CrZr₄N₅ (Immm), (010)-oriented surface, 4.5 Å film
functional: PBEsol
density of states within about 0.2 eV of the Fermi level: 0.433 states/eV per atom
largest spin moment on one atom: 2.016 μB

SrSi2, (001) film, about 8 Å thick, with Ge for the outermost Si
functional: r2SCAN+D3(BJ)
density of states within about 0.2 eV of the Fermi level: 0.614 states/eV per atom

W₂NbS₅Se (Cm), atomically thin sheet, 2 layers
functional: MS2
density of states within about 0.2 eV of the Fermi level: 0.393 states/eV per atom

WTaTi₂N₂ (P4mm), (110)-oriented surface, 4.3 Å film
functional: PBE
density of states within about 0.2 eV of the Fermi level: 0.753 states/eV per atom

EuO (Fm-3m), (110) surface, 8.8 Å film
functional: PBEsol
remark: doubtful
density of states within about 0.2 eV of the Fermi level: 0.850 states/eV per atom
spin polarisation near the Fermi level: 92.32 %

AuS (P6₃mc)
functional: LDA
density of states within about 0.2 eV of the Fermi level: 0.689 states/eV per atom
mean Fermi velocity: 4.714 10⁵ m/s

Co₄Ru (C2/m), (001)-oriented surface, 5.3 Å film
functional: vdW-DF-C09
density of states within about 0.2 eV of the Fermi level: 1.582 states/eV per atom
spin polarisation near the Fermi level: -24.39 %
largest spin moment on one atom: 1.458 μB

hexagonal close-packed Ir, (101̄0)-oriented surface, 11.8 Å film
functional: vdW-DF-C09
density of states within about 0.2 eV of the Fermi level: 1.367 states/eV per atom

CrB4 (Immm), (110) surface, 4.8 Å film
functional: LDA
remark: doubtful
density of states within about 0.2 eV of the Fermi level: 0.495 states/eV per atom

Al₃Rh₂Ir (C2/m), (001)-oriented surface, 6.3 Å film
functional: PBEsol
density of states within about 0.2 eV of the Fermi level: 0.500 states/eV per atom

Mo₆W (C2/m)
functional: r2SCAN
density of states within about 0.2 eV of the Fermi level: 0.556 states/eV per atom

Co₂AsI (P6̄m2), (112̄0)-oriented surface, 7.2 Å film
functional: r2SCAN
density of states within about 0.2 eV of the Fermi level: 1.050 states/eV per atom

cubic Ti₂C, (001)-oriented surface, 6.5 Å film
functional: PBEsol
density of states within about 0.2 eV of the Fermi level: 0.789 states/eV per atom

Ni₃CoSi₄, (100) thin film, about 8 Å thick (on the ordered crystal's own axes), with Ge for the outermost Si
functional: RPBE
density of states within about 0.2 eV of the Fermi level: 0.438 states/eV per atom

Sb3In2 (P-3m1), (10-11) surface, 14.3 Å film
functional: PBE
density of states within about 0.2 eV of the Fermi level: 0.329 states/eV per atom

TiCuAl4 (P4/nmm), (100) surface, 8.1 Å film
functional: LDA
density of states within about 0.2 eV of the Fermi level: 0.532 states/eV per atom

TaC (F4̄3m), (110)-oriented surface, 5.1 Å film
functional: rev-vdW-DF2
density of states within about 0.2 eV of the Fermi level: 0.261 states/eV per atom

HfN (P6₃/mmc), (101̄0)-oriented surface, 10.8 Å film
functional: PBEsol
density of states within about 0.2 eV of the Fermi level: 0.377 states/eV per atom

ReW₄ (R3̄m), (0001)-oriented surface, 4.5 Å film
functional: PBEsol
density of states within about 0.2 eV of the Fermi level: 1.095 states/eV per atom

CaSi, (001) film, about 8 Å thick, with La for the outermost Ca
functional: PBE
density of states within about 0.2 eV of the Fermi level: 0.443 states/eV per atom

tetragonal WSi₂, (001)-oriented surface, 15.6 Å film
functional: rev-vdW-DF2
density of states within about 0.2 eV of the Fermi level: 0.395 states/eV per atom

CuSnO2 (P4/nmm), (100) surface, 7.6 Å film
functional: PBE
density of states within about 0.2 eV of the Fermi level: 0.362 states/eV per atom

PdAg3, (100) film, about 10 Å thick, with Cd for the outermost Pd
functional: PBE
density of states within about 0.2 eV of the Fermi level: 0.349 states/eV per atom

Hf2Au, (110) film, about 9 Å thick, with Cu for the outermost Au
functional: r2SCAN
density of states within about 0.2 eV of the Fermi level: 1.128 states/eV per atom

NiCoGeSi (Pmc2₁), (010)-oriented surface, 17.3 Å film
functional: PBE
density of states within about 0.2 eV of the Fermi level: 0.373 states/eV per atom

Ge2SiC (P3m1), (11-20) surface, 3.5 Å film
functional: LDA
density of states within about 0.2 eV of the Fermi level: 0.117 states/eV per atom

Au₄Ti (I4/m), (001)-oriented surface, 4.0 Å film
functional: PBEsol
density of states within about 0.2 eV of the Fermi level: 0.669 states/eV per atom

Mo₂Nb (P3̄m1), (101̄0)-oriented surface, 13.1 Å film
functional: PBE
remark: doubtful: the cells may differ in a second way, such as a distortion that only some of them made, so their differences needn't come from the stated change
density of states within about 0.2 eV of the Fermi level: 0.901 states/eV per atom

CaCO, (100) thin film, about 9 Å thick, with Si for the outermost C
functional: PBEsol
density of states within about 0.2 eV of the Fermi level: 0.543 states/eV per atom

Li2CdSnGe2 (R3m), (11-20) surface, 8.9 Å film
functional: PBEsol
density of states within about 0.2 eV of the Fermi level: 0.216 states/eV per atom

NiCoSi₄ (R3̄m), (112̄0)-oriented surface, 7.5 Å film
functional: PBE
density of states within about 0.2 eV of the Fermi level: 0.392 states/eV per atom

CuS₂ (Pa3̄), (001)-oriented surface, 8.6 Å film
functional: PBE+D3
density of states within about 0.2 eV of the Fermi level: 0.561 states/eV per atom